First-principles data

decomposition of surface-bound BHCl2 to surface-bound BHCl and chlorine adatom on Ir(111)
functional: optB88-vdW//rev-vdW-DF2
remark: the same calculation in rev-vdW-DF2 missed its lab check
activation barrier from the adsorbed reactant: 0.13 eV
energy of the transition state relative to the gas-phase reactant: -1.12 eV

amorphous InGaZnO_x (In/Ga/Zn molar ratio 5/1/6), O atom (bonded to 1 Ga and 3 Zn; 2.69 Å from the defect) at interstitial H (charge +1; as a hydroxyl; nearest metals Zn at 2.4 Å, Zn at 2.5 Å, In at 2.5 Å, Zn at 2.5 Å and Ga at 2.6 Å)
functional: LAK on r2SCAN geometries
remark: such values missed their lab check; a learned potential made the glass
quadrupole coupling C_Q of ¹⁷O: -2.68 MHz

gas-phase abstraction Co(acac)2 + H → Co(CH3C(O)CHC(CH2)O)(acac) + H2, acac: acetylacetonate
functional: ωB97M-V//ωB97X-D3(BJ)
Eckart tunneling factor at the highest transition state (100 °C): 4.7
Eckart tunneling factor at the highest transition state (200 °C): 2.5
Eckart tunneling factor at the highest transition state (300 °C): 1.9
Eckart tunneling factor at the highest transition state (400 °C): 1.6

bare W(110), surface W atom (bonded to H and 10 W, and to C of the adsorbate; level with the adsorbate-free surface's top heavy atom; one of 2 alike) beside reacted EtI (split into C2H5 (on W) and I (on W)), coverage 0.88 per nm²
functional: r2SCAN ΔSCF on r2SCAN+rVV10 geometries
remark: its lab check passed, but had no case like this; other products may be lower
core-level W 4f7/2 binding energy (from the Fermi level, calibrated to one measured line): 31.22 eV
core-level W 4f7/2 binding-energy shift (relative to the substrate's own line): -0.17 eV
initial-state part of the W 4f7/2 shift (relative to the substrate's own line): -0.02 eV
final-state (screening) part of the W 4f7/2 shift (relative to the substrate's own line): -0.15 eV

hexagonal MoIr3 (P63/mmc, no. 194), r²SCAN geometry
functional: HSE06 + Boltzmann transport with a constant mean free path
remark: the same calculation in r2SCAN missed its lab check; a component's sign depends on the scattering that is assumed
ordinary weak-field Hall coefficient at 295 K (negative if electron-like) (field along a): -0.433 ×10⁻¹⁰ m³/C
ordinary weak-field Hall coefficient at 295 K (negative if electron-like) (field along c): 1.99 ×10⁻¹⁰ m³/C
ordinary weak-field Hall coefficient at 295 K (negative if electron-like) (averaged over directions): 0.374 ×10⁻¹⁰ m³/C

O vacancy in a stack of amorphous HfO2 and amorphous SiO2 between TiN(001) electrodes with 1.7 more O per nm², 2.0 Å from the electrode surface plane at interface 2 (a-SiO2), coordinated by 1 Si + 1 Ti, 8.6×10¹³ cm⁻²
functional: PBEsol
remark: one site in one model; only its sign was checked against measurements
shift of the electron barrier (positive if the effective work function rises): 0.19 eV

HfO2/SiO2/Si0.75Ge0.25(001) (channel strained to Si), Si atom (bonded to 1 O at 1.65 Å and 3 Si at 2.38 to 2.50 Å; 1.3 Å from the defect's centre; 0.4 Å into the Si0.75Ge0.25 from the Si0.75Ge0.25/SiO2 interface at the channel's upper face) at an O vacancy (charge 0; at the Si0.75Ge0.25/SiO2 interface at the channel's upper face) in a stack
functional: r2SCAN ΔSCF on HSE06 geometries
remark: atoms' shifts narrowly missed their lab check; one small model of the interface; the alloy is an ordered stand-in; the frozen core made Si's shifts 12% too large in test molecules
core-level Si 2p binding-energy shift (relative to the same atom without the defect): -0.66 eV

amorphous In-Ga-Zn oxide (In:Ga:Zn = 2:1:2), Ga atom (bonded to 4 O; 3.23 Å from the defect) at an O vacancy (charge +2; the missing O was bonded to 2 In, 1 Ga and 1 Zn; nearest metals Ga at 2.1 Å, Zn at 2.4 Å, In at 2.4 Å, In at 2.6 Å and Ga at 3.2 Å)
functional: r2SCAN
remark: such values missed their lab check; a learned potential made the glass
quadrupole coupling C_Q of ⁷¹Ga: -23.4 MHz
field-gradient asymmetry η: 0.43

doubly H-occupied O vacancy in amorphous indium gallium zinc oxide (In:Ga:Zn = 1:3:6)
functional: HSE06
remark: a learned potential made the glass; not checked against measurements
standard deviation over sites of the lowest single-hop barrier (charge 0, from two H on metals to one H on metal and a hydroxyl): 0.41 eV
standard deviation over sites of the lowest single-hop barrier (charge 0, H moves among the metals): 0.30 eV

alpha-Al2O3, F_i defect
functional: r2SCAN with HSE06 band edges
remark: a lower state may be missing; the host's gap may be too narrow; the carriers probably lie mostly on the host's atoms
transition level above valence band (+2/+1): 1.13 eV
transition level below conduction band (+2/+1): 6.98 eV
transition level above valence band (+1/-1): 2.61 eV
transition level below conduction band (+1/-1): 5.50 eV

aqueous cleavage of the Si-Si bond of SiH2-SiH2 in the ring SiH2(SiH2)3 (a cluster model of amorphous silicon) by F⁻, plus 3 explicit H2O, etchant conc. 1 M, proceeding associatively
functional: ωB97M-V/C-PCM//B3LYP-D4
remark: this method missed its lab check; the change with temperature is unreliable
log10 of the Eyring rate per bond in s⁻¹ (80 °C, 1 mol/L of etchant): 4.4

W interstitial in a-TiSi, relaxed from the largest voids, site-averaged
functional: RPBE on r2SCAN geometries
remark: not checked against measurements; a learned potential made the glass
solution energy (against bulk W): 0.40 eV

the reaction Al(CH3)2ClI* + TiI3* → Ti(CH3)I3* + Al(CH3)ClI* on Al-terminated Al3Ti(110)
functional: rev-vdW-DF2
remark: this method missed its lab check; only an estimate, as no saddle converged
activation barrier from the separately adsorbed reactants: 0.93 eV

amorphous In-Zn mixed oxide with a molar In-to-Zn ratio of 1:1, Zn atom (bonded to 4 O; 3.46 Å from the defect) at an O vacancy holding one H (charge +1; as H on metal; the missing O was bonded to 3 In and 1 Zn; nearest metals Zn at 2.0 Å, In at 2.2 Å, In at 2.2 Å, In at 2.7 Å and Zn at 3.3 Å)
functional: HSE06 on r2SCAN geometries
remark: such values missed their lab check; a learned potential made the glass
quadrupole coupling C_Q of ⁶⁷Zn: 11.2 MHz

reactant complex of the gas-phase abstraction Cu(iPr-amd) + CH3 → Cu(CH3CH(CH3)NC(CH3)NC(CH3)CH3) + CH4, doublet; iPr-amd: N,N'-diisopropylacetamidinate
functional: r2SCAN-D4//ωB97X-D3(BJ)
remark: not checked against measurements
enthalpy at 298 K relative to the separated reactants: -153.9 kJ/mol

amorphous In-Ga oxide (In:Ga = 3:1), O atom (bonded to 3 In; 3.48 Å from the defect) at an O vacancy (charge 0; the missing O was bonded to 3 In and 1 Ga; nearest metals Ga at 1.5 Å, In at 1.8 Å, In at 2.4 Å, In at 3.3 Å and Ga at 3.3 Å)
functional: HSE06 on r2SCAN geometries
remark: such values missed their lab check; a learned potential made the glass
quadrupole coupling C_Q of ¹⁷O: 6.41 MHz

the reaction SiH2Cl2* → SiH2Cl* + Cl* on Ru(0001)
functional: optB88-vdW//rev-vdW-DF2
remark: the same calculation in rev-vdW-DF2 missed its lab check; it probably has a faster way to split; no saddle was found on the path; a reactant or product has no intact minimum
energy of the proposed path's top relative to the gas-phase reactant: -0.44 eV

amorphous InGaZnO4 with a low mass density of 5.53 g cm⁻³, In atom (neighbours O at 2.01, 2.01, 2.03, 2.23 and 2.27 Å; nearest metal In at 3.08 Å), quenched structure 5, no defects
functional: HSE06 ΔSCF on r2SCAN geometries
remark: not checked against measurements; a learned potential made the glass
core-level In 3d binding-energy shift (relative to its element's mean in the defect-free film): -0.11 eV

vacancy-compensated Cd-doped Pca2₁ HfO2, Cd on 3.12% of cation sites and vacancies on 1.56% of O sites, zero stress, one Hf31CdO63 special quasirandom structure (SQS)
functional: LDA
remark: not checked against measurements
theoretical band gap (counting any defect levels): 3.15 eV

adsorbed SiH2Cl on Si-terminated tetragonal WSi2(112)
functional: rev-vdW-DF2
net Bader charge on the adsorbate: -0.06 e
work function change on adsorption (one adsorbate per 1.24 nm²): 0.12 eV
highest harmonic wavenumber of the adsorbate: 2148 cm-1

thermal ALD of IrAl on Al/Ir-terminated IrAl(110) from Ir(Me-amd)(CO)2, then Al(N(CH3)2)3, then H2, doses: 10 Pa for 2 s then 100 Pa for 10 s then 100 Pa for 10 s, with 5 s purges, Me-amd: N,N'-dimethylacetamidinate
functional: a mean-field microkinetic model on optB88-vdW//rev-vdW-DF2 (worse than guessing on published processes)
remark: this model missed its lab check; growth from the precursor alone may be false; the precursor already loosens a ligand as it lands; the model has no sink for the precursor's carbon, so any that stays limits growth; unlimited, CVD-like growth from an endless supply of gas, off the film's composition, with solid C favoured
net Al growth per cycle (200 °C): 2.6 atoms/nm²
net Ir growth per cycle (200 °C): 11 atoms/nm²
net Al growth per cycle (300 °C): 41 atoms/nm²
net Ir growth per cycle (300 °C): 390 atoms/nm²

Sc-substituted m-phase HfO2 (P21/c) with a Sc cation fraction of 12.5% and a compensating O-vacancy fraction of 3.12%, polar-phase (001) in-plane lattice, ε∥ = -2%, this phase in its lowest-energy epitaxial orientation, single quasirandom Hf28Sc4O62 supercell
functional: r2SCAN+rVV10
effective coordination number of Sc: 6.1
mean bond length of Sc: 2.098 Å
effective coordination number of Hf: 6.5
mean bond length of Hf: 2.100 Å
effective coordination number of O: 3.4
mean bond length of O: 2.100 Å

cyclo[CH2CH2CH2CH2CH2CH]* on Mo(110)
functional: rev-vdW-DF2
shortest bond from adsorbate C to surface Mo: 2.31 Å
shortest bond from adsorbate H to surface Mo: 2.02 Å
C-H bond length within the adsorbate: 1.16 Å
longest C-C bond length within the adsorbate: 1.54 Å

trigonal SrAl2H2 (P-3m1, no. 164), r²SCAN geometry
functional: PBEsol + Boltzmann transport with a constant mean free path
remark: not checked against measurements
transverse orbital magnetoresistance Δρ/ρ (averaged over three axes, with field times mean free path at 100 T nm): 1.8 %
transverse orbital magnetoresistance Δρ/ρ (averaged over three axes, with field times mean free path at 1000 T nm): 110 %
longitudinal orbital magnetoresistance Δρ/ρ (averaged over three axes, with field times mean free path at 100 T nm): 0.55 %
longitudinal orbital magnetoresistance Δρ/ρ (averaged over three axes, with field times mean free path at 1000 T nm): 20 %

α-cristobalite SiO2(101) with 4.9 single silanols per nm², band of the antisymmetric N-H stretch of NH2 bonded to Mo (one mode per cell) at the reacting site after the step O-MoCl4* + NH3 → O-MoCl3(NH2)* + HCl (earlier: MoCl5 binds at O-H and loses Cl as HCl), 1.6 nm² cell
functional: PBEsol
remark: not checked against measurements; the product may have lower forms
infrared intensity (per cell, field normal to the surface): 0.1 km/mol

wurtzite AlN co-doped with Zn (16.7% of cation sites) and Zr (16.7% of cation sites), (0001) thin film under -3% biaxial strain, one quasirandom Al32Zn8Zr8N48 supercell
functional: r2SCAN+rVV10
volume per cation site: 21.94 Å³
c/a ratio: 1.662
mean internal parameter u: 0.3756
mean in-plane stress (positive if tensile): -11.3 GPa

a-Si3N4 with 4.3 NH2/nm² and 4.3 NH/nm², reaction NH2* + HCOOH → O2CH* + NH3, supercell area 1.16 nm², p_gas = 10 Pa
functional: transition-state theory on HSE06-D3(BJ)//r2SCAN+rVV10
remark: r2SCAN+rVV10 missed its lab check on sticking probabilities; its edge-sharing tetrahedra may be unusually reactive; one patch of a glass that a learned potential made; the slab has a lower form
log10 of the net rate per site in s⁻¹, ignoring competing reactions (150 °C): -0.3
log10 of the net rate per site in s⁻¹, ignoring competing reactions (250 °C): -0.2
log10 of the net rate per site in s⁻¹, ignoring competing reactions (350 °C): -0.1
log10 of the net rate per site in s⁻¹, ignoring competing reactions (450 °C): 0.0

(111) face of bare gold, ordered monolayer of the carboxylic acid C19H38O2 (R-COOH → RCOO* + ½ H2, R = octadecyl), grafting density 5.49 molecules/nm², 2 per simulation cell
functional: rev-vdW-DF2
remark: this kind of calculation missed its lab check; without the herringbone reconstruction
monolayer thickness (from the uncoated surface's top atom to the molecules', not counting H): 23.1 Å

SiH2⁻ + SiH⁺ ion-pair channel of gas-phase Si2H3 under electron impact, parent molecule: disilenyl radical
functional: B2GP-PLYP-D3(BJ)//ωB97X-D3(BJ)
remark: not checked against measurements
thermochemical threshold energy at 0 K: 9.30 eV

bare NiSi (010) substrate (Pnma axes, b < a, c), surface Ni atom (bonded to H and 5 Si, and to Ge of the adsorbate; 0.2 Å above the adsorbate-free surface's top heavy atom) beside intact adsorbed GeH4, at a coverage of 0.89/nm²
functional: RPBE ΔSCF on r2SCAN+rVV10 geometries
remark: its lab check passed, but had no case like this; the thin slab distorts; the surface is metastable, as it has a lower form; partly dissociated, with a bond stretched by over 18%; at best metastable, as a reacted form is lower
core-level Ni 2p3/2 binding-energy shift (relative to the substrate's own line): -0.45 eV

amorphous InGaZnO_x (In/Ga/Zn molar ratio 5/1/3), O atom (neighbours Ga at 1.83 Å (which has 4 O), Zn at 1.96 Å (4 O), Zn at 2.05 Å (4 O), In at 2.48 Å (6 O); 2.5 Å from the defect) at interstitial H (charge -1; as H on metal; nearest metals In at 1.8 Å, Zn at 1.9 Å, In at 2.3 Å, Ga at 2.5 Å and Zn at 3.4 Å)
functional: HSE06 ΔSCF on r2SCAN geometries
remark: not checked against measurements; a learned potential made the glass; usually not the lowest form at this charge; without the cell's charged background, about 0.2 eV higher per unit of positive charge
core-level O 1s binding-energy shift (relative to its element's mean in the defect-free film): -0.14 eV

gaseous trimethylamine (NMe3), N atom (bonded to 3 C), single molecule in vacuum
functional: r2SCAN ΔSCF on r2SCAN+rVV10 geometries
core-level N 1s binding energy (from the vacuum level, calibrated to one measured line): 404.75 eV
core-level N 1s binding-energy shift (relative to N bonded to 3 H in gaseous NH3): -0.77 eV
initial-state part of the N 1s shift (relative to N bonded to 3 H in gaseous NH3): 0.46 eV
final-state (screening) part of the N 1s shift (relative to N bonded to 3 H in gaseous NH3): -1.23 eV